Calculations on zincblende aluminium phosphide in F-43m, no. 216 with MS2 yield a computed band gap of 2.0 eV. Experimentally, it has a band gap of 2.45 eV (300 K, indirect).

Calculations on the (100) surface of orthorhombic Bi2Se3 in Pnma (17.5 Å film) with HSE06@PBE yield a computed band gap of 1.5 eV. In the lab, bulk Bi2Se3 (tetradymite, R-3m) shows a band gap of 0.27 eV (298 K).

With HSE06@PBE, we obtain for GeSi2O6 in C2 a computed band gap of 6.5 eV.

Calculations on 2H-LiNbS2(11-20) (8.3 Å film) with HSE06 yield a computed band gap of 0.6 eV.